PET-OMAD-S (machine-learned potential) predicts that orthorhombic CaCdAsBr (Pmm2) has a wavenumber of the lowest-lying optical phonon at the Brillouin zone centre (negative if imaginary) of 33.54 cm-1.
LDA predicts that CdZnO2 (P3m1) (+2.25% biaxial strain in the (0001) plane, other dimensions held) has a wavenumber of the lowest-lying optical phonon at the Brillouin zone centre (negative if imaginary) of 59.88 cm-1.
PBEsol predicts that trigonal In2AlAs2Sb (P3m1) has a wavenumber of the lowest-lying optical phonon at the Brillouin zone centre (negative if imaginary) of 29.92 cm-1.
MACE-MPA-0 (machine-learned potential) gives hexagonal In6CS (P-6m2) a wavenumber of the lowest-lying optical phonon at the Brillouin zone centre (negative if imaginary) of -159.3 cm-1.
PBEsol predicts that Mg3PAs (Pmm2) (+3% biaxial strain in the (001) plane, other dimensions held) has a wavenumber of the lowest-lying optical phonon at the Brillouin zone centre (negative if imaginary) of 101.3 cm-1.
GFN1-xTB (tight binding) predicts that monoclinic TaW7 (P2/m) has a wavenumber of the lowest-lying optical phonon at the Brillouin zone centre (negative if imaginary) of 76.43 cm-1.
PBEsol predicts that gamma TiAl has a wavenumber of the lowest-lying optical phonon at the Brillouin zone centre (negative if imaginary) of 271.6 cm-1.
MACE-MPA-0+D3(BJ) (machine-learned potential) gives CdCl2-type NiCl2 (R-3m) a wavenumber of the lowest-lying optical phonon at the Brillouin zone centre (negative if imaginary) of 155.5 cm-1.